DFT results

1. chromium(III) vanadate (Cmmm, no. 65): r2SCAN magnetic moment 0.50 μB per atom
2. barium nickel tetrafluoride (Cmc21, no. 36): vdW-DF magnetic moment 0.33 μB per atom
3. Eu2AlTaO6 (Fm-3m, no. 225): PBE+U magnetic moment 1.40 μB per atom
4. Mn2PBr (R3m): LDA magnetic moment 0.49 μB per atom